DFT results

At the HSE level, Ba2AuO2Cl (space group R-3m) shows a calculated direct band gap of 3.587 eV.
At the r²SCAN+D3(BJ) level, FeS (space group P4/nmm) shows a wavenumber of the lowest-lying optical phonon at the Brillouin zone centre (negative if imaginary) of 262.3 cm-1.
According to HSE, Sr4Au (space group P2/m) has a DOS near EF (about ±0.4 eV) of 0.850 states/eV per atom.
According to PET-OMat-S (machine-learned potential), ScAgCuIn (space group F-43m) (under biaxial strain of -1% in the (001) plane) has a wavenumber of the lowest-lying optical phonon at the Brillouin zone centre (negative if imaginary) of 100.2 cm-1.
According to r²SCAN, Rb2TlSbO4 (space group Imm2) (same cell size and shape as Rb2TlPO4) (remark: without LO-TO splitting) has a top zone-centre optical mode of 800 cm-1.
According to HSE, CrCo2Ni2 (space group C2/m) (remark: doubtful: the cell isn't fully relaxed) has an average volume per atom of 12 Å³/atom.
According to N12, In5P4Sb (space group Cm) has an E_form of -0.1 eV atom⁻¹.
According to PET-OMat-S (machine-learned potential), WRh2 (space group Immm) has a G_Hill of 119.7 GPa, a Young's modulus (Voigt–Reuss–Hill average) of 311.2 GPa, a νH of 0.300, a longitudinal sound velocity vl (polycrystalline) of 5.337 km s⁻¹, a transverse elastic wave velocity in the polycrystal of 2.851 km s⁻¹ and a ΘD (elastic) of 387.5 K.